Simulation summary

Compound & Symmetry & System & Functional & Cell volume per atom [A^3/atom] \\
\hline
La2Pd7Au3 & R3m & no spin & r2SCAN+rVV10 & 18 \\